DFT results

r2SCAN gives the (100) surface of CsRb4F5 (space group C2/m) (17.4 Å film) an ionisation energy of 5.42 eV.
HSE06 gives the (11-20) surface of LiBa2AgP2 (space group P-6m2) (6.7 Å film) an ionisation energy of 3.13 eV.
HSE06 gives the (10-10) surface of Cs2SrMnBr6 (space group P-3m1) (20.0 Å film) an ionisation energy of 6.15 eV.
SOGGA predicts that the (110) surface of Tl2Cu2SnSe4 (space group Fmm2) (12.0 Å film) has an ionisation energy of 5.08 eV.
PBEsol predicts that the (110) facet of tetragonal SnPtO4 (space group I41md) (4.6-Å-thick slab) has an ionisation energy of 6.56 eV.
rev-vdW-DF2 predicts that the (100) surface of Pd2SeS3 (space group P21) (17.3 Å film) has an ionisation energy of 4.89 eV.
r2SCAN+rVV10 predicts that a 2D slab of monoclinic Mo2SSe2Te (space group Cm) (layer count 4) (remark: doubtful) has an ionisation energy of 4.87 eV.
r2SCAN gives the (110) facet of fergusonite LaNbO4 (4.9-Å-thick slab) an ionisation energy of 7.17 eV.
r2SCAN gives the (100) facet of tetragonal CsTl2NbTe4 (space group I-42m) (12.3-Å-thick slab) an ionisation energy of 5.30 eV.
r2SCAN predicts that a 2D slab of monoclinic Mo2S2SeTe (space group Cm) (layer count 2) (remark: doubtful) has an ionisation energy of 5.82 eV.
r2SCAN+D4 gives the (11-20) facet of rhombohedral BeHgS2 (space group R3m) (3.7-Å-thick slab) an ionisation energy of 6.53 eV.
PBEsol predicts that the (010) surface of AgGaO2 (space group Pna21) (7.1 Å film) has an ionisation energy of 6.47 eV.
HSE06 gives a thin film exposing the (100) face of KGeF3 (slab thickness of about 14 Å, surface indexed in the ordered cell) an ionisation energy of 5.83 eV.
vdW-DF-cx predicts that the (010) facet of monoclinic YWN3 (space group C2/m) (7.1-Å-thick slab) has an ionisation energy of 4.76 eV.
HISS predicts that a 2D slab of monoclinic Al2S2Se (space group C2/m) (layer count 4) has an ionisation energy of 6.80 eV.
r2SCAN predicts that the (001) surface of InAlSe2 (space group C2/c) (7.4 Å film) has an ionisation energy of 5.19 eV.
PBEsol gives the (100) facet of tetragonal Sr2Ca2Bi2S (space group I4/mmm) (5.2-Å-thick slab) an ionisation energy of 3.45 eV.
r2SCAN+rVV10 predicts that the (110) surface of BaYAgSe3 (space group Cmcm) (8.1 Å film) has an ionisation energy of 4.90 eV.
HSEsol+SOC gives the (100) surface of In2Ga3P5 (space group I-4m2) (5.9 Å film) an ionisation energy of 5.63 eV.
r2SCAN gives the (100) facet of tetragonal Ga4NPAs2 (space group I-42m) (5.3-Å-thick slab) an ionisation energy of 5.07 eV.
LDA+U+SOC gives a 2D slab of monoclinic UB2O6 (space group C2) (layer count 2) an ionisation energy of 8.31 eV.
r2SCAN predicts that the (100) facet of orthorhombic CsCNSe (space group Pnma) (4.0-Å-thick slab) has an ionisation energy of 5.88 eV.
PBEsol gives the (010) surface of CsAu2P (space group Cmcm) (21.6 Å film) an ionisation energy of 3.42 eV.
HSE06+D3 predicts that a 2D slab of monoclinic HfSSe (space group Cm) (1L) has an ionisation energy of 6.40 eV.
PBEsol predicts that the (10-11) facet of rhombohedral MgCu2Se2 (space group R-3m) (10.0-Å-thick slab) has an ionisation energy of 4.75 eV.
PBEsol predicts that the (11-20) surface of In2AlNAs2 (space group P3m1) (3.9 Å film) has an ionisation energy of 5.42 eV.
r2SCAN+D3(BJ) predicts that a sheet of WMoS2Se2 (space group P2/m) (3 layers) (remark: doubtful) has an ionisation energy of 5.50 eV.
r2SCAN gives the (0001) facet of hexagonal Ag3Te (space group P63/mmc) (4.7-Å-thick slab) an ionisation energy of 4.17 eV.
PBEsol gives the (100) surface of SrGaN (space group P4/nmm) (3.8 Å film) an ionisation energy of 2.43 eV.
HISS gives the (100) facet of tetragonal BaAl2Te4 (space group P4/nbm) (16.9-Å-thick slab) an ionisation energy of 6.31 eV.
HSE06 gives the (010) facet of monoclinic BeCdHgTe3 (space group Cm) (4.3-Å-thick slab) an ionisation energy of 5.75 eV.
PBEsol predicts that a thin film exposing the (10-10) face of Cs2CaCdI6 (≈7 Å thick, I → Cl substitution at the outermost I sites) has an ionisation energy of 5.41 eV.